1. MgGeN2 (space group I-42d): DFT (LDA) θD^el 629.5 K